crystal  space group  case  method  remark  result
LuVN₂  P6₃/mmc  -  GGA-PBEsol  -  energy of formation -1.47 eV per atom
LiHg₂AlSe₄  I4̄  +1% biaxial strain in the (110) plane  GGA-PBEsol  doubtful  mean electronic relative permittivity 8.003; long-wavelength refractive index (mean over directions) 2.829
KRbAg₂ZrTe₄  P2  -  SG4  -  hole mass (harmonic mean over directions) 0.588 m_e
CsNaCdSe2  I-4m2  -  r2SCANh  -  theoretical smallest direct gap 2.341 eV
Zr₃Ag₂AuAl₃  P6̄2m  on the lattice of Zr3Rh2AuAl3  HSE  -  theoretical band gap 0.00 eV
TiTaAl2  Pmmm  -  GGA-PBEsol  -  density of states within about 0.2 eV of the Fermi level 0.643 states/eV per atom; mean Fermi velocity 4.169 10⁵ m/s; shear modulus (Hill average) 71.17 GPa; Young's modulus (Hill average) 183.2 GPa; Poisson's ratio (Hill average) 0.287; longitudinal speed of sound in a polycrystal 5.704 km/s
HgCu  P-6m2  -  GGA-PBEsol  -  density of states within about 0.2 eV of the Fermi level 0.308 states/eV per atom; shear modulus (Hill average) 27.04 GPa; Young's modulus (Hill average) 74.62 GPa; elastic constant C11 113.6 GPa; elastic constant C12 83.93 GPa; elastic constant C13 102.4 GPa
CrRu  Pm3̄m  -  r²SCAN  -  volume 13.4 Å³ per atom
SiSSe  Ima2  at 6 GPa  rVV10  without LO-TO splitting  top optical phonon 571 cm⁻¹
Cu2AlBS4  I-4  -  optB88-vdW  -  volume 16.6 Å³ per atom
BeCdSe₂  Cm  -  r²SCAN  -  lowest optical phonon at the zone centre (negative if imaginary) 39.67 cm⁻¹; mean electronic relative permittivity 6.150; long-wavelength refractive index (mean over directions) 2.480
C15 TaCr₂  -  -  HSE  -  density of states within about 0.2 eV of the Fermi level 0.501 states/eV per atom